First-principles data

methyl-functionalized amorphous SiO₂ (model of SiOCH) with 2.8 Si-CH₃/nm² and 1.4 OH/nm², full inhibitor layer of (dimethylamino)dimethyl(3,3,3-trifluoropropyl)silane (bound by SiMe2(C2H4CF3)(NMe2) + H* → SiC5H10F3* + C2H7N), lateral cell area 1.45 nm², 0.7 molecules per square nanometre | r2SCAN+rVV10 (remark: another form might fill its gaps; one patch of a glass that a learned potential made; the slab may have a lower form) | highest occupied level of the slab (relative to vacuum): -7.08 eV | lowest unoccupied level of the slab (relative to vacuum): -1.15 eV